DFT results

Bis(ethylcyclopentadienyl)ruthenium adsorbed on a full inhibitor layer of methanesulfonic acid (bound by MeSO3H + OH* → CH3SO3* + H2O; 3.4 per nm²), less one molecule per cell, on amorphous SiO2 with 4.1 OH/nm² (simulation cell cross-section 1.45 nm²) was studied in HSE06-D3(BJ)//r2SCAN+rVV10 (remark: not checked against measurements; one patch of a glass that a learned potential made; the slab has a lower form), where its E_ads of the molecule (negative = bound) equals -0.95 eV.